First-principles data

Rb1 Rh1 Se2 (#166) by DFT-HSE06 → calculated smallest direct gap 1.884 eV
Mg3 N3 Ta1 (#63), +1% biaxial strain parallel to (100) by r2SCAN+SOC (remark: doubtful: the gap is so narrow that the bands may be crossed or inverted) → calculated smallest direct gap 0.117 eV
Pt2ZrTiS4Se4 (C2/m), on the lattice of Hf2ZrTiS4Se4 by optB88-vdW (remark: doubtful: the gap is so narrow that the bands may be crossed or inverted) → calculated smallest direct gap 0.316 eV
C1 O3 Sr1 (#160), under uniaxial strain of +2% in the [1-100] direction by HSE12s → calculated smallest direct gap 6.920 eV, energy relative to the unstrained cell 1.875 meV/atom, uniaxial stress, positive in tension 2.320 GPa